DFT results

When Pt2Cu (P-3m1) is calculated with r2SCAN meta-GGA, the bulk elastic modulus is 236 GPa.

We ran RPBE on CuZnS2 (I-42d) (slab: large) (remark: −1.06 eV on another face) and found that its RPBE adsorption energy difference (COOH minus HCOO) is -0.60 eV.